| Formula | Theory | Remark | Result |
|---|---|---|---|
| calcium manganite (001) [Pnma]/calcium fluoride (110) [Fm3̄m] | r²SCAN+rVV10 | - | interface separation energy 0.947 J m-2; closest atomic contact across the interface 2.34 angstrom; interface dipole potential 1.18 eV |
| vanadium(110)–Sn-terminated zirconium tin carbide (0001) interface | r²SCAN+rVV10 | - | work of interfacial separation per unit area 3.53 J m-2; W_adh (upper limit 2 × metal surface energy) 3.53 J m-2; contact angle (CA) 78.1 °; interface distance d_int 2.29 angstrom |
| magnesium oxide (100) [Fm3̄m]/Ba₃In₂O₆(001) [I4/mmm] | r²SCAN+rVV10 | - | interface separation energy 0.814 J m-2; closest atomic contact across the interface 2.12 angstrom; interface dipole potential 1.37 eV |
| Fm-3m NbN(100) on Cmcm TaB(001) | r²SCAN+rVV10 | - | interface separation energy 3.38 J m-2; closest atomic contact across the interface 2.15 angstrom; ΔΦ (NbN relative to TaB) -0.576 eV |
| AlInP₂(100) [P4̄m2] [zincblende (110)]/barium titanate (110) [P4mm] | r²SCAN+rVV10 | - | interface separation energy 1.70 J m-2; closest atomic contact across the interface 1.82 angstrom; interface dipole potential 2.26 eV |
| zirconium silicate (100) [I4₁/amd]/calcium orthostannate (010) [Pbam] | r²SCAN+rVV10 | - | interface separation energy 2.37 J m-2; closest atomic contact across the interface 2.13 angstrom; interface dipole potential 2.68 eV |
| zinc selenide (110) [F4̄3m]/calcium stannate (100) [Pnma], coincidence cell 2 | r²SCAN+rVV10 | - | interface separation energy 1.20 J m-2; closest atomic contact across the interface 2.00 angstrom; interface dipole potential 0.831 eV |
| P21/m ZrTe3(001) on F-43m AlSb(100) | r²SCAN+rVV10 | this method failed a lab check: work of separation | interface separation energy 0.406 J m-2 |
| magnesium(0001) [P6₃/mmc]/vanadium diboride (101̄1) [P6/mmm] | r²SCAN+rVV10 | - | interface separation energy 2.35 J m-2; closest atomic contact across the interface 2.32 angstrom; ΔΦ (Mg relative to VB₂) -0.871 eV |
| magnesium telluride (101̄0) [P6₃mc]/Sr₂PdO₃(101) [Immm] | r²SCAN+rVV10 | - | interface separation energy 1.15 J m-2; closest atomic contact across the interface 1.96 angstrom; interface dipole potential 3.79 eV |
| Pm-3m BaSnO3(100) on F-43m ZnTe(110) | r²SCAN+rVV10 | - | interface separation energy 0.786 J m-2; closest atomic contact across the interface 2.00 angstrom; interface dipole potential -0.843 eV |
| rubidium oxide (100) [Fm3̄m]/Sr₄As₂O(001) [I4/mmm] | r²SCAN+rVV10 | - | interface separation energy 0.887 J m-2; closest atomic contact across the interface 2.44 angstrom; interface dipole potential -4.96 eV |
| calcium(111) [Fm3̄m]/AuZn(111) [Pm3̄m] | r²SCAN+rVV10 | - | interface separation energy 2.52 J m-2; closest atomic contact across the interface 2.75 angstrom; ΔΦ (Ca relative to AuZn) -1.43 eV |
| AgCd₂GaS₄(100) [Pmn2₁]/magnesium antimonate (001) [P4₂/mnm] | r²SCAN+rVV10 | - | interface separation energy 1.50 J m-2; closest atomic contact across the interface 2.16 angstrom; interface dipole potential -0.672 eV |
| cobalt disilicide (111) [Fm3̄m]/zirconia(101) [P4₂/nmc] | r²SCAN+rVV10 | this method failed a lab check: work of separation | interface separation energy 1.87 J m-2 |
| Fm-3m NaCl(100) on C2221 BaNb2O6(001), fit 2 | r²SCAN+rVV10 | - | interface separation energy 0.648 J m-2; closest atomic contact across the interface 2.38 angstrom; interface dipole potential -0.473 eV |
| zirconium nitride (100) [Fm3̄m]/lanthanum(0001) [P6₃/mmc] | r²SCAN+rVV10 | - | interface separation energy 1.91 J m-2; closest atomic contact across the interface 2.63 angstrom; ΔΦ (ZrN relative to La) -1.13 eV |
| Fm-3m Cu(111) on R-3m Ba3P2O8(0001) | r²SCAN+rVV10 | this method failed a lab check: work of separation | interface separation energy 0.390 J m-2 |
| strontium fluoride (110) [Fm3̄m]/lead sulfide (110) [Fm3̄m], coincidence cell 4 | r²SCAN+rVV10 | - | interface separation energy 0.590 J m-2; closest atomic contact across the interface 2.79 angstrom; interface dipole potential -0.980 eV |
| hafnium diboride (0001) [P6/mmm]/hafnium(0001) [P6₃/mmc] | r²SCAN+rVV10 | - | interface separation energy 8.38 J m-2; closest atomic contact across the interface 2.50 angstrom; ΔΦ (HfB₂ relative to Hf) 1.59 eV |
| nickel(100) [Fm3̄m]/magnesium sulfide (100) [Fm3̄m] | r²SCAN+rVV10 | this method failed a lab check: work of separation | interface separation energy 1.53 J m-2 |
| platinum(100) [Fm3̄m]/tungsten(100) [Im3̄m], coincidence cell 2 | r²SCAN+rVV10 | - | interface separation energy 5.90 J m-2; closest atomic contact across the interface 2.46 angstrom; ΔΦ (Pt relative to W) 1.36 eV |
| I41/amd YSi2(001) on Fm-3m CaO(100) | r²SCAN+rVV10 | this method failed a lab check: work of separation | interface separation energy 0.960 J m-2 |
| dicobalt boride (101) [I4/mcm]/copper dialuminide (101) [I4/mcm] | r²SCAN+rVV10 | - | interface separation energy 3.85 J m-2; closest atomic contact across the interface 2.15 angstrom; ΔΦ (Co₂B relative to CuAl₂) -0.0927 eV |
| tantalum monoboride (010) [Cmcm]/vanadium monoboride (001) [Cmcm], coincidence cell 3 | r²SCAN+rVV10 | - | interface separation energy 5.17 J m-2; closest atomic contact across the interface 2.17 angstrom |
| tin dioxide (100) [P4₂/mnm]/magnesium fluoride (110) [P4₂/mnm] | r²SCAN+rVV10 | - | interface separation energy 0.648 J m-2; closest atomic contact across the interface 1.97 angstrom; interface dipole potential -0.196 eV |
| Ir₄Si₅(001) [P2₁/m]/strontium oxide (100) [Fm3̄m] | r²SCAN+rVV10 | this method failed a lab check: work of separation | interface separation energy 1.75 J m-2 |
| ruthenium aluminide (110)–Ti-terminated Ti₂SC(0001) interface | r²SCAN+rVV10 | - | work of interfacial separation per unit area 4.65 J m-2; W_adh (upper limit 2 × metal surface energy) 4.65 J m-2; contact angle (CA) 44.0 °; interface distance d_int 2.29 angstrom |
| ditantalum silicide (101) [I4/mcm]/AlGaN₂(010) [Pmc2₁] [wurtzite (10-10)], coincidence cell 2 | r²SCAN+rVV10 | this method failed a lab check: work of separation | interface separation energy 2.51 J m-2 |
| cadmium fluoride (111) [Fm3̄m]/Y₃TaO₇(110) [C222₁] | r²SCAN+rVV10 | - | interface separation energy 1.82 J m-2; closest atomic contact across the interface 2.19 angstrom; interface dipole potential 0.0500 eV |
| molybdenum diselenide (0001) [P6₃/mmc]/beryllium sulfide (110) [F4̄3m], coincidence cell 2 | r²SCAN+rVV10 | - | interface separation energy 0.234 J m-2; closest atomic contact across the interface 3.46 angstrom; interface dipole potential 0.0431 eV |
| tantalum carbide (100) [Fm3̄m]/Cu₃Au(110) [Pm3̄m] | r²SCAN+rVV10 | - | interface separation energy 2.32 J m-2; closest atomic contact across the interface 1.90 angstrom; ΔΦ (TaC relative to Cu₃Au) -0.827 eV |